compound, space group, case, method, remark, result
otherwise H-terminated Si(110), -, "band of the bend of SiH bonded to three Si (2 modes per cell) at the reacting site after the step GeH4(g) → GeH3* + H* (at two bonded surface atoms (bare Si and bare Si)), computational cell 1.3 nm² in area", GGA-PBEsol, not checked against measurements; the product may have lower forms, "infrared intensity (per cell, field normal to the surface) 1.3 km/mol"
platinum, Fm-3m, "solute element Ag at the (111)-oriented free surface, vicinal (332) face without reconstruction, 12.8 Å terraces separated by close-packed B ledges (triangular microfacets), one Ag solute per 8.3 Å of ledge, replacing an outermost-layer Pt atom at the foot of the ledge", GGA-PBEsol, -, height above the unrelaxed step edge -2.05 Å; offset from the unrelaxed step edge towards the lower terrace 1.00 Å; shortest Ag-Pt distance 2.73 Å
gaseous PbBr2, -, name: lead dibromide, binary-encounter-Bethe (BEB) theory on Hartree-Fock orbitals with an ωB97M-V threshold, "not checked against measurements; too low, as an outer core shell is left out", total electron-impact ionization cross section at 70 eV 12.3 Å²; total electron-impact ionization cross section at 100 eV 11.3 Å²; total electron-impact ionization cross section at 200 eV 8.21 Å²; total electron-impact ionization cross section at 500 eV 4.50 Å²; total electron-impact ionization cross section at 1000 eV 2.65 Å²
atomic N adsorbed on α-cristobalite SiO2(101) with 4.9 single silanols per nm², -, coverage of 0.61 nm⁻², rev-vdW-DF2//r2SCAN+rVV10, "the same calculation in r2SCAN+rVV10 missed its lab check; at best metastable, as a reacted form is lower in r2SCAN+rVV10; a bond of the surface opens", adsorption energy (negative if bound) -0.64 eV; adsorption energy (against half a free N2 molecule) 4.51 eV
Lu8Te, P-62m, cell and coordinates from the r²SCAN meta-GGA, HSE, -, "product ρλ of resistivity and mean free path (constant mean free path, along a) 48.8 ×10⁻¹⁶ Ω m²; product ρλ of resistivity and mean free path (constant mean free path, along c) 10.8 ×10⁻¹⁶ Ω m²; product ρλ of resistivity and mean free path (constant mean free path, from the conductivity's mean over directions) 22.4 ×10⁻¹⁶ Ω m²"
β-silicon nitride, -, "C interstitial migration, path: the lowest for long-range travel along one line, charge -2", r²SCAN, not checked against measurements, lowest principal value of the saddle's elastic dipole less the ground state's orientation average (positive if it expands the crystal) -17.4 eV; middle principal value of the saddle's elastic dipole less the ground state's orientation average (positive if it expands the crystal) -1.9 eV; highest principal value of the saddle's elastic dipole less the ground state's orientation average (positive if it expands the crystal) 10.7 eV
amorphous In-Ga-Zn-O (In:Ga:Zn = 1:1:2), -, "O atom (bonded to 1 In and 2 Zn; 2.82 Å from the defect) at an O vacancy holding one H (charge -1; as H on metal; the missing O was bonded to 1 In, 1 Ga and 2 Zn; nearest metals In at 1.7 Å, In at 2.1 Å, Zn at 2.2 Å, Ga at 2.7 Å and Zn at 3.2 Å)", LAK on r2SCAN geometries, "such values missed their lab check; a learned potential made the glass; metals trap two of the electrons, and in HSE06 such forms are almost never as stable as charge +1; includes a lasting rearrangement of the glass", quadrupole coupling C_Q of ¹⁷O 3.84 MHz
clean (0001)-oriented α-Al2O3 surface, -, "Cl atom (in Cl2Hf; bonded to Hf, and to Al of the surface; one of 2 alike) of the adsorbed product of the step HfCl3* → HfCl2* + Cl* (earlier: HfCl4 dissociates at its bond to Cl), surface coverage 0.73 nm⁻²", HSE06 ΔSCF on r2SCAN+rVV10 geometries, not checked against measurements; the product may have lower forms, core-level Cl 2p3/2 binding-energy shift (relative to Cl bonded to Hf in gaseous HfCl4) -1.02 eV
gas-phase dissociative electron attachment e⁻ + InMe3(PMe3) → InMe2(PMe3) + CH3⁻, -, -, ωB97M-V//ωB97X-D3(BJ), not checked against measurements, thermochemical threshold energy at 0 K 2.78 eV
"clean Si(001)-2×1, strained by +1.5% in its plane", -, "neutral C atom on Si's site, simulation box cross-sectional area: 2.44 nm2", HSE06-D3(BJ)//r2SCAN+rVV10, "its k-points omit Γ, so the gap may be too wide", "calculated gap of the thin slab with its surface states (with C in the fourth atomic layer (between the dimer rows)) 0.73 eV; highest occupied level of the slab (with C in the fourth atomic layer (between the dimer rows), relative to vacuum) -5.43 eV; lowest unoccupied level of the slab (with C in the fourth atomic layer (between the dimer rows), relative to vacuum) -4.70 eV; calculated gap of the thin slab with its surface states (with C in the fourth atomic layer (under a dimer row)) 0.71 eV; highest occupied level of the slab (with C in the fourth atomic layer (under a dimer row), relative to vacuum) -5.41 eV; lowest unoccupied level of the slab (with C in the fourth atomic layer (under a dimer row), relative to vacuum) -4.69 eV"
"Al0.75Sc0.25N, layered hexagonal, buckling suppressed by constraint, Si dopant on 18.8% and compensating V_cation on 6.25% of cation sites", -, "unstressed, disorder represented by a single Al24Sc12Si9N48 quasirandom cell", HSE06 on r2SCAN+rVV10 geometries, not checked against measurements, highest filled level relative to the wurtzite phase's (aligned at the anions) 0.50 eV; lowest empty level relative to the wurtzite phase's (aligned at the anions) -0.17 eV
the reaction SiCl2CH3* → SiClCH3* + Cl* on Si-terminated NiSi2(111), -, -, RPBE//rev-vdW-DF2, -, activation barrier from the adsorbed reactant 1.05 eV
adlayer of Cp on Al-terminated θ-CuAl2(001), -, slab area 1.83 × 10⁻¹⁴ cm² per cell, rev-vdW-DF2, not checked against measurements; the surface itself rearranges, "mean formation energy per adsorbate (4.4 per nm², against CH4(g) and H2(g)) 5.50 eV; mean formation energy per adsorbate (4.9 per nm², against CH4(g) and H2(g)) 5.71 eV; mean formation energy per adsorbate (5.5 per nm², against CH4(g) and H2(g)) 5.98 eV"
clean Cu(111) surface, -, "reaction [C8H20NSi]* + Hf(NMe2)4 → NMe2* + [C8H20NSi]Hf(NMe2)3* (Hf(NMe2)4 = tetrakis(dimethylamido)hafnium) at a full inhibitor layer of butyl(dimethylamino)dimethylsilane (bound by SiMe2(nBu)(NMe2) → SiC8H20N* + ½ H2; 1.3 per nm²), surface cell area 1.48 nm², p = 10 Pa", transition-state theory on r2SCAN+rVV10, "not checked against measurements; from a constrained structure, not a true saddle; with estimated vibrations", log10 of the prefactor of the reaction from the adsorbed state in s⁻¹ (250 °C) 9.9; log10 of the rate constant of the reaction from the adsorbed state in s⁻¹ (250 °C) -11.0
the gas-phase ion-pair formation e⁻ + Ru(CO)3(N2) → Ru(CO)3⁻ + N2⁺ + e⁻, -, -, PBE0-D3(BJ)//ωB97X-D3(BJ), not checked against measurements, thermochemical threshold energy at 0 K 14.85 eV
t-HfO2 (space group P42/nmc) with 6.25% Si on cation sites and 3.12% uncompensated V_O per O site, -, "unstressed, disorder represented by a single Hf30Si2O62 quasirandom cell", r²SCAN, "the same calculation in r2SCAN+rVV10 missed its lab check; the tetragonal cell is distorted, and is tetragonal only on average; the cell is held, and may deform if free; functionals disagree widely", mean static permittivity (at fixed strain) 85.3; lowest principal static permittivity (at fixed strain) 19.5; middle principal static permittivity (at fixed strain) 61.6; highest principal static permittivity (at fixed strain) 174.7